* Si₂₈B₆P₄O₇₅ model of BPSG with three B and two P for every 14 Si, reaction Si-O + H2 → Si-H + H-O of one molecule with one Si-O bond, at one 1.62 Å bond picked for a low product, with the attacked Si bonded to 4 O, and the leaving O to 1 B and 1 Si at an angle of 121° to the bond: transition-state theory on r2SCAN+rVV10 (remark: not checked against measurements; the glass is a bond-switching model; other bonds change too; no tunnelling or back reaction) log10(A/s⁻¹) at 25 °C (ZPE term included in A) 9.9, log10 of the first-order rate constant in s⁻¹ at 400 °C for a molecule adjacent to the bond -6.8, log10(A/s⁻¹) at 400 °C (ZPE term included in A) 9.8, log10 of the first-order rate constant in s⁻¹ at 900 °C for a molecule adjacent to the bond 0.1, log10(A/s⁻¹) at 900 °C (ZPE term included in A) 9.7
* Hf₀.₅Zr₀.₅O₂:Ga (6.25 cat%) in the monoclinic P21/c phase with compensating V_O on 1.56% of sites, clamped to the polar phase's (001) plane at +2% biaxial strain, in its own lowest orientation, one quasi-random Hf15Zr15Ga2O63 cell: LDA (remark: not checked against measurements) ⟨ε^S⟩, static relative permittivity 18.4, static permittivity normal to the film at fixed strain, with its long axis in the film's plane and its twofold axis in the film's plane 20.6, mean electronic dielectric constant 5.06, smallest principal component of the clamped static dielectric tensor 15.6, second-largest principal static permittivity at constant strain 18.9, maximum principal static dielectric constant, strain-clamped 20.7
* 3C-CSi, Pb substitutional on C (Pb(C)), neutral, 1e20 defects/cm³: HSE06 (partly with r2SCAN force constants) + T-matrix and Boltzmann transport (remark: the same calculation in r2SCAN missed its lab check) phonon heat conductivity at a temperature of 200 K 176 W/mK, phonon heat conductivity at a temperature of 400 K 133 W/mK, phonon heat conductivity at a temperature of 600 K 105 W/mK
* Ru (P63/mmc), H-H pair (interstitial H), 96-site supercell, 4.70 Å apart, sharing no host neighbours, each H beside 6 Ru: r2SCAN change in total relaxation volume on association of the two defects -0.1 Å3, largest displacement among the host lattice atoms 0.04 Å, H Bader charge -0.20 e, d_min(H-Ru) 1.93 Å